| crystal | space group | method | E_f [eV per atom] |
|---|---|---|---|
| SrNi | P63/mmc | r2SCAN+rVV10 | -0.01 |